## rutile TiO2 with 2 Al for Ti and 1 O vacancy in 8 formula units, lowest arrangement found, (101) film clamped to the lattice of MoO2, space group P1, the ideal rutile cell's axes
r²SCAN+rVV10 results
remark: not checked against measurements
lattice constant a: 4.614 Å
lattice constant b: 4.849 Å
lattice constant c: 2.911 Å
volume per formula unit: 32.49 Å³
largest deviation of a cell angle from 90°: 2.7 degrees

## normal spinel MgAl$_{2}$O$_{4}$, Na$_{i}$ defect
r²SCAN with HSE06 band edges + a hydrogenic model with r²SCAN's band mass results
remark: a lower state may be missing; the host's gap may be too narrow
transition level above valence band (+1/0): 7.10 eV
transition level below conduction band (+1/0): 0.08 eV

## gas-phase reaction GeH3(SH) → GeH2 + H2S
ωB97M(2)//PBE0-D3(BJ) results
remark: not checked against measurements
reaction enthalpy at 298 K: 189.8 kJ/mol

## dissociation of adsorbed SiH$_{3}$ to adsorbed SiH$_{2}$ and H on Sc/Si-terminated ScSi(010) (unit cell with c < a < b)
harmonic transition-state theory on RPBE//rev-vdW-DF2 results
remark: the program warned about an electronic state
log10 of the backward rate constant in s⁻¹ (300 °C, per site at unit coverages): 8.8

## product complex of the gas-phase reaction Si(CH3)2(N(CH3)2)2 + cyclo[NHSiH2NHSiH2] → Si(CH3)2(N(CH3)2)(cyclo[NSiH2NHSiH2]) + HN(CH3)2, singlet; second reactant: a molecular model of a silazane ring of two Si; surface modeled: silicon nitride
ωB97M-V//ωB97X-D3(BJ) results
remark: not checked against measurements; a structure keeps a stray imaginary mode
enthalpy at 298 K relative to the separated reactants: -67.2 kJ/mol

## dissociative electron ionisation of an isolated CClI molecule into CI⁺, atomic chlorine and 2 outgoing electrons
r²SCAN-D4//ωB97X-D3(BJ) results
thermochemical threshold energy at 0 K: 12.16 eV

## rearranged NH$_{2}$/NH-functionalized a-Si$_{3}$N$_{4}$ surface, one impact of a neutral 50 eV Ar atom, incident along the normal, on a line that passes 1.12 Å from N 4.2 Å below the top and 0.41 Å from Si 5.2 Å below the top, slab at 0 K, at the moment of the greatest force on the projectile
PBEsol on r²SCAN geometries results
remark: not checked against measurements; one trajectory, not a mean; a learned potential made the glass
potential energy (relative to the slab at rest and the projectile far away): 19.16 eV

## α-quartz SiO$_{2}$, V$_{Si}$ defect, total spin moment of 1 μB in the -3 charge state and 0 μB in the -4 charge state, with a metastable structure in the -3 charge state
HISS results
remark: an unsure charge correction; such values missed their lab check
vertical emission energy if radiative (electron capture at charge -3): 1.68 eV
vertical photoionization energy (hole release from charge -3): 7.29 eV

## wurtzite AlN with Ca on 8.33% of the cation sites and Ti on 8.33% of the cation sites, (0001) film at 0% biaxial strain, one quasi-random Al40Ca4Ti4N48 cell
LDA results
remark: not checked against measurements
longitudinal sound speed along c at open circuit: 9.67 km/s

## alpha-Al$_{2}$O$_{3}$, Sb$_{Al}$ defect, charge 0, atom: Sb with 6 O at 2.12 to 2.25 Å, part of the defect
r²SCAN results
Bader charge of Sb (ground state): 2.04 e

## the gas-phase dissociation SiF(NH2)3 → Si(NH2)3 + F
ωB97M-V//ωB97X-D3(BJ) results
remark: not checked against measurements
bond dissociation energy at 0 K: 7.09 eV

## gas-phase protolysis Ir(acac)(CO)2 + H2O2 → Ir(OOH)(CO)2 + Hacac, Hacac: acetylacetone (enol), acac: acetylacetonate
transition-state theory with Eckart tunneling on ωB97M-V//ωB97X-D3(BJ) results
remark: this method missed its lab check on rates; part of the path wasn't followed, so the barrier may be higher
log10 of the reaction probability per collision (100 °C, high-pressure limit): -13.1
log10 of the reaction probability per collision (200 °C, high-pressure limit): -10.1
log10 of the reaction probability per collision (300 °C, high-pressure limit): -8.9
log10 of the reaction probability per collision (400 °C, high-pressure limit): -8.3

## self-trapped holes (a peroxide at charge +2) in amorphous In-Ga-Zn oxide (In:Ga:Zn = 1:4:1), charge +2, as a peroxide ion, with O bonded to Ga at 1.86 Å, and O bonded to Ga at 1.99 Å, Zn at 2.00 Å
r²SCAN results
remark: a learned potential made the glass
O-O bond length: 1.487 Å
highest harmonic wavenumber of the defect's atoms, with the host held: 882 cm-1
mean Bader charge of that O: -0.70 e

## SiH$_{2}$CH$_{3}$ adsorbed on the Co/Si-terminated CoSi(100) surface
r²SCAN+rVV10//rev-vdW-DF2 results
remark: the same calculation in rev-vdW-DF2 missed its lab check; the slab's lower magnetic state isn't used
formation energy (against CH4(g), SiH4(g) and H2(g)): -1.25 eV

## MgCp2 adsorbed on bare θ-TaN(0001), ending in Ta, coverage 1.12 per nm², intact
rev-vdW-DF2 results
remark: the same calculation in r2SCAN+rVV10 missed its lab check; partly dissociated, with a bond stretched by over 18%; the surface is metastable, as it has a lower form; at best metastable, as a reacted form is lower in r2SCAN+rVV10
adsorption energy (negative if bound): -3.30 eV

## polar orthorhombic (Pca21) HfO2 with Mg on 3.12% of the cation sites and compensating vacancies on 1.56% of the O sites, clamped to the polar phase's (001) plane at -3% biaxial strain, in its own lowest orientation, one quasi-random Hf31MgO63 cell
r²SCAN+rVV10 results
remark: not checked against measurements
energy relative to the polar Pca21 film: -63.8 meV per formula unit

## a-Zr$_{2}$Al$_{2}$O$_{7}$, one He atom, lowest-energy interstitial site of one cell, centre 2.19 Å from the nearest pristine host atom, shortest contact with the host He···O 2.30 Å, static configuration
r²SCAN+rVV10 results
remark: a learned potential made the glass
harmonic wavenumber of the guest with the glass held still (highest mode): 440 cm-1
harmonic wavenumber of the guest with the glass held still (2nd highest mode): 370 cm-1
harmonic wavenumber of the guest with the glass held still (3rd highest mode): 300 cm-1

## gaseous C6F6, name: hexafluorobenzene
PBE0-D3(BJ)//ωB97X-D3(BJ) results
vertical ionization energy: 9.97 eV
adiabatic ionization energy: 9.55 eV

## reaction Ru(MeCp)2* + O* → Ru(MeCp)* + cyclo[C(CH3)(O)CHCHCHCH]* on Ru(0001)
RPBE//rev-vdW-DF2 results
remark: only an estimate, as no saddle converged
activation barrier from the separately adsorbed reactants: 0.53 eV

## ZrCp(NMe2)3 adsorbed on amorphous HfO2 with 6.7 OH per nm², coverage 0.84 per nm², intact
RPBE-D3//r²SCAN+rVV10 results
remark: not checked against measurements; one small patch, and a learned potential made the glass; a bond of the surface opens
adsorption energy (negative if bound): -1.36 eV

## Mo6 cluster on Ti(0001), most stable configuration found, no reaction with the surface
PBEsol results
remark: the same calculation in r2SCAN+rVV10 missed its lab check; includes a change of the slab's own moment; rests on an intact structure that is metastable against reacting with the surface; the program warned about an electronic state; the slab's magnetism may be an artefact
binding energy per atom against isolated adatoms (positive if bound): 0.68 eV
energy to detach one atom as an isolated adatom: 0.97 eV

## reaction Ti(N(CH3)2)2Cl2(g) + 11/3 [Al(CH3)2Cl]2(g) + 9/2 H2(g) → Al3Ti(s) + 11/3 Al(CH3)Cl2(g) + 2/3 AlCl3(g) + 2 CH3NCH2(g) + 11 CH4(g)
RPBE//rev-vdW-DF2 results
remark: this method missed its lab check, putting depositions too far uphill
electronic reaction energy: -1.51 eV
reaction free energy with each gas at 1 bar (200 °C): -6.16 eV
reaction free energy with each gas at 1 bar (300 °C): -7.18 eV
reaction free energy with each gas at 1 bar (400 °C): -8.16 eV

## H-terminated Si$_{0.5}$Ge$_{0.5}$(100)-(2×1) (one H per dimer atom), reaction Si-H* + aniline → Si-NHPh* + H2, supercell area of 1.22 nm²
ωB97M-V//r²SCAN+rVV10 results
remark: not checked against measurements; one random arrangement of the alloy
reaction energy (from the separated reactants to the adsorbed products): -0.56 eV
reaction energy (from the separated reactants to the separated products): -0.48 eV
desorption energy of the gaseous product: 0.08 eV

## As dangling bond (backed by one As, one Ga and one In) with added OH near the interface of Al2O3 on As-terminated In0.5Ga0.5As(001), d = 0.9 Å into In$_{0.5}$Ga$_{0.5}$As, interface 1: upper As-term. In$_{0.5}$Ga$_{0.5}$As(001)/Al$_{2}$O$_{3}$
HSE06 results
remark: one site in one model; shallow levels aren't counted; a lower structure may be missing; the passivant doesn't stay bonded at the defect; the defect moves or rebonds away from this site
stable charge with the Fermi level at the VBM of In0.5Ga0.5As: -1 e
stable charge with the Fermi level at the CBM of In0.5Ga0.5As: -2 e

## cubic Al$_{3}$Sc (Pm$\bar{3}$m, cubic), free-standing (111) slab, 0.71 nm thick,, 3 atomic layers thick, top surface covered by an ordered fluorine overlayer at 3.5 atoms nm⁻², T = 300 K, current ∥ [1$\bar{2}$1]
r²SCAN results
remark: not checked against measurements
ballistic conductance per width: 2.60 G₀/nm
ballistic conductance per cross-sectional area: 0.284 ×10¹⁵ S/m²
ratio to the bulk's ballistic conductance per area: 0.506
ratio to the bulk's conductivity (at the same constant relaxation time): 0.218

## dissociative electron ionisation of isolated Nb(SH)$_{4}$ (products: Nb(SH)$_{3}$, SH⁺, 2 e⁻)
B2GP-PLYP-D3(BJ)//ωB97X-D3(BJ) results
remark: not checked against measurements
thermochemical threshold energy at 0 K: 13.91 eV

## interstitial O in amorphous InGaZnO4 (cooled at 270 K/ps), at a site where it rests at charge 0 as a peroxide ion, with O bonded to Ga at 1.90 Å, Ga at 2.04 Å, and O bonded to In at 2.31 Å, Zn at 2.31 Å, In at 2.63 Å, Fermi level at the conduction band minimum, against ½O2
DD-PBE0 results
remark: a learned potential made the glass; not checked against measurements, and a related check on crystals missed; one site in one model
formation energy (charge 0): 0.89 eV
formation energy (charge -2): -1.81 eV

## cubic InP (F$\bar{4}$3m, cubic), Zr_In at the ISF on the (111) plane, defect charge of +1
HSE06 on r²SCAN geometries (VASP) results
remark: not checked against measurements; uncertain by about 0.005 eV from the potential step across the fault
segregation energy (on the site nearest the fault plane, negative if bound, from the side of the polar fault on which the guest's energy is lower): -0.067 eV

## 4H-SiC (P63mc), vacancy on C's site, 4H polytype, quasi-cubic (k) C site, charge +2, no free-carrier scattering, 1e20 defects/cm³
PBEsol (partly with r²SCAN force constants) + T-matrix and Boltzmann transport results
remark: the same calculation in r2SCAN missed its lab check on dopants that give free carriers; the defect's scattering is probably a little low; from a small supercell, whose images affect the defect strongly; a lower structure may have been missed; this charge state may not be the stable one
mean phonon-defect scattering rate (2 THz): 0.60 ns⁻¹
mean phonon-defect scattering rate (3 THz): 4.3 ns⁻¹
mean phonon-defect scattering rate (4 THz): 37 ns⁻¹
mean phonon-defect scattering rate (6 THz): 180 ns⁻¹
mean phonon-defect scattering rate (8 THz): 120 ns⁻¹
mean phonon-defect scattering rate (12 THz): 110 ns⁻¹

## Ir(CH3C(O)CC(CH3)O)(acac)2 adsorbed on Ir(111) precovered with 15.5 Si per nm², 1.61 nm² cell, acac: acetylacetonate
optB88-vdW//rev-vdW-DF2 results
remark: the same calculation in rev-vdW-DF2 missed its lab check on clean surfaces; an adsorbed state may be short-lived
formation energy (against Ir(s), CH4(g), H2O(g) and H2(g)): 14.20 eV

## a stack of monoclinic HfO2(010) between TiN(001) electrodes with 7.5 more O per nm², interface 2
LAK results
remark: one small model of the interface; the same calculation in HSE06 failed its lab check on electron barriers
hole barrier from the Fermi level to the oxide's VBM: 2.76 eV

## shorted capacitor with tetragonal (P42/nmc) HfO$_{2}$(100) meeting the terminal Si plane of CoSi$_{2}$(001) at both interfaces, 8 cation planes thick, clamped to the polar phase's lattice, pseudocubic indices, fourfold axis in the plane along the polar phase's long axis, fluorite-type CoSi2 strained to fit the film, abrupt single-domain model
RPBE on r²SCAN+rVV10 geometries results
remark: not checked against measurements; the electrode is strained by up to 5.6%; the film's middle turned polar
out-of-plane electric field in the film (magnitude): 0.0 MV/cm